Simulation summary

Within r²SCAN, Ba<sub>4</sub>Lu<sub>6</sub>O<sub>13</sub> (space group Iba2, no. 45) is found to have a calculated band gap of 2.56 eV.
Within r²SCAN+rVV10, Sc3Pt5Bi4 (space group P-43m) is found to have a largest atom-resolved magnetic moment of 0.19 Bohr magnetons, a net magnetization of 0.03 T and a Fermi-level spin polarization magnitude of 18 %.
BaCu<sub>2</sub>SiTe<sub>4</sub> (space group P3<sub>1</sub>21, no. 152) was studied in r²SCAN, where its magnetic moment per atom equals 0.00 μ_B/atom.
Within DD-RSH-CAM with spin-orbit coupling, Ag<sub>2</sub>MgSiSe<sub>4</sub> (space group I-4, no. 82) is found to have a calculated band gap of 2.76 eV.
Within a search for surface states (r²SCAN+rVV10), ordered ZnBe<sub>2</sub>Se<sub>0.5</sub>S<sub>2.5</sub> (space group Cm, no. 8) (remark: may differ on a face or cut of like energy) is found to have a calculated in-gap extent of unoccupied surface states below the bulk CBM of 0.03 eV and a calculated portion of the bandgap spanned by surface states of 0.03 eV.
ScMoO<sub>4</sub> (space group Pbcn, no. 60) was studied in r²SCAN+U, where its heat of formation equals -2.79 eV atom⁻¹.
Within a fit to the RPA's screening (on r²SCAN's bands), ZnGeTe2 (space group P3m1) is found to have a range-separation parameter of 1.17 Å⁻¹.
Within r²SCAN+rVV10, Ti<sub>2</sub>V<sub>2</sub>O<sub>9</sub> (space group C2/m, no. 12) is found to have a magnetic moment per atom of 0.00 μ_B/atom.